Computed values

crystal	space group	method	remark	energy of mixing from BaSr2Mg and BaSr2In in the P4mm structure [meV/atom]
tetragonal Ba4Sr8Mg3In	I4mm	DFT (LDA)	doubtful: it includes the strain energy of another functional's geometry	-10.10